Al4NSb3 (I-42m), +1.5% uniaxial strain along [110]; MACE-MPA-0 (machine-learned potential) (remark: without LO-TO splitting); maximum zone-center phonon frequency (no LO-TO splitting) 498 1/cm